First-principles data

r2SCAN run on Ti6TeS (space group C2/m), 2 + 2 superlattice finished: mean distance from S to its 9 nearest neighbours = 2.567 Å, mean distance from Te to its 9 nearest neighbours = 2.738 Å